Calculated properties

[transition-state theory on rev-vdW-DF2//r²SCAN+rVV10 (no better than guessing on published processes)] bare Cu(111) versus methylated amorphous SiO2 (a model of SiOCH), with 2.8 Si-CH3 and 1.4 OH per nm², initial uptake of bis(ethylcyclopentadienyl)ruthenium after the inhibitor (tert-butyl)(dimethylamino)dimethylsilane (100 Pa; a full layer wherever it stays), precursor at 10 Pa (remark: this method missed its lab check on sticking probabilities; first steps on ideal surfaces, not a film's selectivity; one patch of a glass that a learned potential made; the limits are for a further step that takes 1 s or no time; the slab may have a lower form; this approach missed its lab check on selectivity; uptake on Cu(111) may be too high; uptake on SiOCH may be too high): lower bound on the orders of magnitude by which uptake is faster on Cu(111) than on SiOCH at 150 °C = 22.1, lower bound on the orders of magnitude by which uptake is faster on Cu(111) than on SiOCH at 250 °C = 17.0, lower bound on the orders of magnitude by which uptake is faster on Cu(111) than on SiOCH at 350 °C = 13.9, orders of magnitude by which uptake on Cu(111) is faster than on SiOCH at 150 °C, upper limit = 24.3, orders of magnitude by which uptake on Cu(111) is faster than on SiOCH at 250 °C, upper limit = 18.7, orders of magnitude by which uptake on Cu(111) is faster than on SiOCH at 350 °C, upper limit = 15.3